{"formula": "trigonal Cd2Hg2SeTe3", "sg": "P3m1", "xc": "MVS", "calculated band gap [eV]": 0.9}
{"formula": "PbCd4S3Se2", "sg": "C2/m", "xc": "hybrid DFT (HSE06)", "calculated smallest direct gap [eV]": 1.871}